With rev-vdW-DF2, we obtain for a sheet of CdBr2 an electron affinity of 4.2 eV.

Calculations on YGaGe [P2/m] (1 + 1 superlattice) with PET-OMAD-S (machine-learned potential) yield a bulk modulus B of 71 GPa.